crystal & symmetry & theory & absorption cross section per unit volume of a small sphere in water from 400 to 700 nm [μm²/μm³] & absorption cross section per unit volume of a small sphere in water from 700 to 1350 nm [μm²/μm³] \\
\hline
La2Ir2In & Immm & DFT-r2SCAN & 13 & 6.1 \\
Ba4TeI4 & C2/m & r2SCAN+rVV10 & 4.1 & 30 \\
EuNi12B6 & No. 166 & DFT-r2SCAN & 21 & 5.2 \\
Ca3Pt4Ga4 & I-43m & DFT-r2SCAN & 26 & 5.6 \\
MgIrSi & No. 62 & DFT-r2SCAN & 16 & 7.3 \\
Pd3TlH & No. 221 & DFT-r2SCAN & 15 & 1.3 \\
CaLaPd8B2 & No. 191 & DFT-r2SCAN & 17 & 6.3 \\
Nb2Cr3Si & No. 166 & DFT-r2SCAN & 10 & 3.1 \\
ordered Mg3In0.25Ga0.75 & No. 123 & DFT-r2SCAN & 7.7 & 2.1 \\
Y2Hf2Sn2N & No. 139 & DFT-r2SCAN & 18 & 6.6 \\
Gd3Rh2Ag & P4/mmm & DFT-r2SCAN & 20 & 6.9 \\
MnRuPdAl & No. 216 & DFT-r2SCAN & 13 & 5.5 \\
La5Sn & No. 12 & DFT-r2SCAN & 16 & 3.8 \\
Pd5Sn2 & No. 72 & DFT-r2SCAN & 22 & 5.8 \\
MgSn3 & No. 221 & DFT-r2SCAN & 6.0 & 1.0 \\
Ba2ZnBi6 & No. 12 & r2SCAN+rVV10 & 17 & 3.9 \\
Sc4AuSbO & No. 63 & DFT-r2SCAN & 21 & 6.2 \\
IrGaAl & Pnma & DFT-r2SCAN & 11 & 5.7 \\
Ca2PdAl12 & No. 125 & DFT-r2SCAN & 9.4 & 4.3 \\
ScMgNb & No. 129 & DFT-r2SCAN & 15 & 4.4 \\
Fe5Sn & No. 65 & DFT-r2SCAN & 19 & 5.9 \\
SrLaBi & No. 139 & r2SCAN+rVV10 & 13 & 9.6 \\
Nb3VMo8 & No. 71 & DFT-r2SCAN & 10 & 3.8 \\
Sc2HfRh3Ge3 & No. 38 & DFT-r2SCAN & 13 & 5.7 \\